Simulation summary

Crystal  System  Theory  Remark  Excess activation energy of vacancy-mediated hopping over Cu's own (hop barrier difference less vacancy binding) [eV]
K atom occupying an Cu site in amorphous Cu50Ta50  mean across local environments, one per site  r2SCAN  this method missed its lab check; a learned potential made the glass; some hops differ from the host atom's; only 1 site gave a value; sites were chosen for an easy hop of the host's atom  -0.78
Au atom occupying an Cu site in amorphous Cu50Zr50  mean across local environments, one per site  PBEsol on r2SCAN geometries  the same calculation in r2SCAN missed its lab check; a learned potential made the glass; some hops end in hardly any well; sites were chosen for an easy hop of the host's atom  -0.19